DFT results

- the reaction CH3N(CH3)CHCHN(CH3)CH3* → CH3N(CH2)CHCHN(CH3)CH3* + H* on Ni-terminated δ-Ni2Si(100) (axes b < a < c): harmonic transition-state theory on rev-vdW-DF2 (remark: this method missed its lab check on barriers) log10 k$_{fwd}$ (s⁻¹) at 200 °C 7.0, log10 k$_{fwd}$ (s⁻¹) at 300 °C 8.1, log10 k$_{fwd}$ (s⁻¹) at 400 °C 9.0, 300 °C reverse rate constant per site at unit coverages, log10(k/s⁻¹) 7.6, log10 of the reactive sticking coefficient at 300 °C 0.0
- hexagonal BN, Fe on the B site (Fe$_{\mathrm{B}}$): r2SCAN+rVV10 with HSE06 band edges (remark: this method missed its lab check) lowest charge state that is stable -2 e
- CO$_{2}$ adsorbed on α-cristobalite SiO$_{2}$(101) with 4.9 Si-CH$_{3}$ per nm², coverage 0.61 per nm², reacted: C2H3O2 (with CH3 from the surface, on Si): rev-vdW-DF2//r2SCAN+rVV10 (remark: not checked against measurements; other products may be lower) energy of reactive adsorption from the gas phase, negative for exothermic adsorption -0.75 eV
- β-phase Si$_{3}$N$_{4}$ (10$\bar{1}$0) surface with areal densities of 4.5 NH$_{2}$/nm² and 4.5 NH/nm², band of the rock of NH2 bonded to Si (6 modes per cell), supercell cross-section 1.3 nm²: rev-vdW-DF2 (remark: not checked against measurements) infrared intensity per cell for polarization perpendicular to the surface 1.0 km/mol
- SiH3(NMe2) adsorbed on 4H-SiC(0001), with one OH on each top Si atom, molecular adsorption, coverage 1.02 nm⁻²: RPBE-D3//r2SCAN+rVV10 (remark: not checked against measurements; an idealized termination) adsorption energy (negative if bound) -0.46 eV
- Si(100)-(2×1), with one OH and one H on each dimer, and every OH on the same side of the row, recoil ejection of H from the surface, 1.18 nm² slab at 0 K, outermost H with 1 bond to substrate O, launched at 5.482 eV along the outward normal, single run: r2SCAN molecular dynamics restoring force on H at 1.75 fs 5.24 eV/Å, restoring force on H at 4.09 fs 3.57 eV/Å, restoring force on H at 8.78 fs 0.72 eV/Å, restoring force on H at 16.12 fs 0.04 eV/Å, restoring force on H at 24.48 fs 0.03 eV/Å
- clean (110) surface of AlAs, reaction GaCH3(g) → GaCH3* (adsorption of a growth species), periodic surface cell, 1.36 nm²: ωB97M-V//r2SCAN+rVV10 (remark: not checked against measurements) adsorption energy E(surface + adsorbate) − E(surface) − E(free adsorbate) -1.66 eV
- Ag (Fm-3m), Ni on Ag's site at the intrinsic stacking fault on (111): PBEsol on r2SCAN geometries (remark: not checked against measurements) segregation energy at the site closest to the fault plane (negative = bound) 0.036 eV, segregation energy at the lowest-energy site near the fault (negative = bound) 0.000 eV
- amorphous In-Ga-Zn oxide (In:Ga:Zn = 1:1:2), O atom (neighbours Zn at 1.95 Å (which has 5 O), Zn at 1.98 Å (4 O), In at 2.13 Å (4 O), Zn at 2.13 Å (4 O); 3.34 Å from the defect) at an O vacancy (charge +1; the missing O was bonded to 2 In and 2 Zn; nearest metals Zn at 1.9 Å, In at 2.0 Å, In at 2.5 Å, Zn at 3.0 Å and Ga at 3.4 Å): HSE06 on r2SCAN geometries (remark: a learned potential made the glass; this form is never the stable one in HSE06) s-projected atomic spin population (PAW sphere) 0.006 electrons, atomic p spin population (PAW sphere) 0.065 electrons
- H⁺ release from aqueous [Cu(C$_{3}$H$_{3}$O$_{4}$)(H$_{2}$O)$_{4}$]⁺ with elimination of H$_{2}$O to form dissolved [Cu(C$_{3}$H$_{2}$O$_{4}$)(H$_{2}$O)$_{3}$], ligand, in any protonation state: malonate: r2SCAN-D4/SMD//B3LYP-D4 with no outer waters and a literature proton hydration energy (remark: the same calculation in ωB97M-V/SMD missed its lab check; the method's mean absolute error on like measurements is 4.0 log units) pK_a at 25 °C -2.7
- homogeneous gas reaction MoOF$_{4}$ + SiH$_{4}$ → Mo(SiH$_{3}$)(OH)F$_{4}$ (addition route): CCSD(T)//ωB97X-D3(BJ) (remark: not checked against measurements; its basis overbinds saddles with such heavy atoms, so the barrier is probably too low) activation enthalpy at 298 K relative to the separated reactants on the singlet surface 227.0 kJ mol⁻¹
- monoclinic HfO$_{2}$ (No. 14), complex formed by N at an interstitial site and Sn on the Hf site (N$_{\mathrm{i}}$–Sn$_{\mathrm{Hf}}$), C1-symmetric defect at the 3-fold O site, q = -1: DFT (r2SCAN) d(N–O) at the defect 1.450 Å, total spin moment m$_{spin}$ 0 μB